Simulation summary

Q: What does HSE06 hybrid DFT give for Yb2MnSe4 in I41/amd (remark: 4f moments left out)?
A: The largest spin moment on one atom is 4.419 μB.

Q: What does SCAN+rVV10 give for K2CuNiF6 in I4/mmm, no. 139?
A: The largest spin moment on one atom is 1.766 μB.

Task: estimate the HISS result for the (1 0 1) surface plane of U2N2Te in I4/mmm, no. 139 (thickness t = 3.7 Å).
Answer: largest spin moment on one atom 1.551 μB

Task: estimate the DD-r2SCANH result for a Ca_In center in pyrochlore indium germanate (1 in every 8 substituted) (remark: doubtful: the run may have ended in a false, metastable or unconverged electronic or spin state).
Answer: largest spin moment on one atom 0.135 μB

Task: estimate the vdW-DF-cx result for the (1 0 0) surface plane of HfVO4 in C2/m, no. 12 (thickness t = 18.1 Å).
Answer: largest spin moment on one atom 0.942 μB

Task: estimate the DFT (PBEsol) result for Zn2PbMnO6 in R3, no. 146.
Answer: largest spin moment on one atom 2.673 μB, magnetocrystalline anisotropy (positive for an easy axis) 0.002 meV/atom, magnetocrystalline anisotropy per volume (positive for an easy axis) 0.022 MJ/m³ and orbital moment of the most magnetic element -0.026 μB

Task: estimate the r2SCAN-L result for Eu2H3Br in P-3m1, no. 164.
Answer: largest spin moment on one atom 6.611 μB

Task: estimate the DFT-LDA result for a Re_Cu center in wurtz-stannite MgCu2SiS4 (1 in every 8 substituted) (remark: doubtful: differences from other cells or methods may come from unequal k-meshes, smearings or other settings).
Answer: largest spin moment on one atom 1.113 μB

Q: What does DFT (PBEsol) give for CsReF6 in R-3?
A: The largest spin moment on one atom is 1.080 μB.

Q: What does r2SCAN meta-GGA give for P substituting for O (2-fold site) in Ba3As2O8 in R-3m (1 in 16) (remark: doubtful: differences from other cells or methods may come from unequal k-meshes, smearings or other settings)?
A: The largest spin moment on one atom is 0.358 μB.

Q: What does r2SCAN+D3(BJ) give for a 2D slab of VSn2S5Se in Cm, no. 8 (2 monolayers)?
A: The largest spin moment on one atom is 1.255 μB.

Q: What does HSEsol give for a Fe_Ni^{0} center in Sr2FeNiO6 in Fm-3m, no. 225 (calculated in a cell of 40 atoms)?
A: The largest spin moment on one atom is 3.320 μB.

Task: estimate the rMS-RPBEl result for Li10C19PO20 in Cm, no. 8.
Answer: largest spin moment on one atom 0.199 μB

Task: estimate the r2SCAN+rVV10 result for Ba3CaFe2O9 in P-3m1, no. 164.
Answer: largest spin moment on one atom 2.380 μB

Q: What does optB88-vdW+U give for Ti2VO6 in P42/mnm, no. 136?
A: The largest spin moment on one atom is 0.980 μB.

Q: What does DFT (PBEsol) give for a W_Na^{0} center (site 2 of 3) in Na3LiWO5 in P-1, no. 2 (calculated in a cell of 40 atoms) (remark: doubtful: differences from other cells or methods may come from unequal k-meshes, smearings or other settings)?
A: The largest spin moment on one atom is 0.519 μB.

Q: What does r2SCAN meta-GGA give for Sb substituting for Ge in Sr2MnGe2OS6 in P-421m (1 in 8) (remark: not the ground state)?
A: The largest spin moment on one atom is 4.351 μB.

Q: What does HISS give for the (1 0 0) surface plane of double perovskite strontium cobalt tungstate in I4/m, no. 87 (thickness t = 11.0 Å) (remark: not the ground state)?
A: The largest spin moment on one atom is 2.647 μB.

Task: estimate the HSEsol result for Fe substituting for Sn in NbSnS2Se2 in P-3m1 (1 in 4).
Answer: largest spin moment on one atom 1.244 μB

Q: What does DFT (PBEsol) give for a Ta_Ti center in calcium hexafluorotitanate in R-3, no. 148 (1 in every 4 substituted)?
A: The largest spin moment on one atom is 0.308 μB.

Q: What does HSE06 hybrid DFT give for Au substituting for Sn in Sr2SnO4 in P42/ncm (1 in 4)?
A: The largest spin moment on one atom is 0.399 μB.

Task: estimate the DFT (PBEsol) result for Rb2KMnF6 in I4/m, no. 87.
Answer: largest spin moment on one atom 3.328 μB

Q: What does PBEsol+U give for vanadium(III) oxyfluoride in P41212, no. 92?
A: The largest spin moment on one atom is 1.944 μB.

Q: What does DFT-LDA give for a Ta_Al^{0} center in TaFe2Al in P4/mmm, no. 123 (calculated in a cell of 32 atoms)?
A: The largest spin moment on one atom is 0.001 μB.

Task: estimate the r2SCAN+rVV10 result for a V_Ir^{0} center in YIrZn4 in F-43m, no. 216 (calculated in a cell of 24 atoms).
Answer: largest spin moment on one atom 0.053 μB

Q: What does DFT (PBEsol) give for MgMnVP2O8F2 in P-1, no. 2?
A: The largest spin moment on one atom is 3.830 μB.

Q: What does HSE06 hybrid DFT give for the (010) surface of Cu3Nb2O8 in P-1 (9.6 Å film) (remark: not the ground state)?
A: The largest spin moment on one atom is 0.733 μB.

Task: estimate the DFT (PBEsol) result for TlNiGaF6 in P312, no. 149.
Answer: largest spin moment on one atom 1.671 μB

Q: What does SCAN+rVV10 give for a Pt_Cu center in CsCu3O2 in P-3m1, no. 164 (dopant: Pt, 5.56%)?
A: The largest spin moment on one atom is 0.290 μB.

Task: estimate the HSE06 hybrid DFT result for SrCaMnBiO6 in Cm, no. 8.
Answer: largest spin moment on one atom 3.208 μB

Q: What does DFT (PBEsol) give for neutral vanadium on the yttrium site in scheelite-type yttrium orthovanadate (calculated in a cell of 24 atoms) (remark: doubtful: differences from other cells or methods may come from unequal k-meshes, smearings or other settings)?
A: The largest spin moment on one atom is 1.402 μB.

Task: estimate the HSE12 result for the (010) surface of LiCrGe2O6 in C2/c (8.5 Å film).
Answer: largest spin moment on one atom 2.597 μB